Within LAK on r²SCAN geometries, a Ga atom (bonded to 4 O; 3.45 Å from the defect) at interstitial H (charge +1; as a hydroxyl; nearest metals Zn at 2.4 Å, Zn at 2.5 Å, In at 2.7 Å, Ga at 2.7 Å and Zn at 2.8 Å) in amorphous InGaZnO4 cooled from the melt at 3 K/ps (remark: such values missed their lab check; a learned potential made the glass; includes a lasting rearrangement of the glass; the sign means little, as η is near 1) is found to have a quadrupole coupling C_Q of ⁷¹Ga of 22.9 MHz.